Calculated properties

r2SCAN predicts that VAl₃ (vanadium trialuminide) (space group I4/mmm, #139) (D0₂₂, (001)[110] shear, other stress components relaxed) (remark: not checked against measurements; run without spin, though a magnetic state lies lower at the highest stress; approximate; only a few wavevectors were tested) has a critical true stress σc (phonon instability occurs first) of 17.7 GPa and an engineering shear strain at which the crystal first becomes unstable of 19.1 %. r2SCAN predicts that TiAl₃ (titanium trialuminide) (space group I4/mmm, #139) (D0₂₂, uniaxial tension along [001], other stresses relaxed) (remark: not checked against measurements; approximate; only a few wavevectors were tested) has a critical true stress σc (phonon instability occurs first) of 26.2 GPa and an engineering strain at which the crystal first becomes unstable in tension of 20.2 %.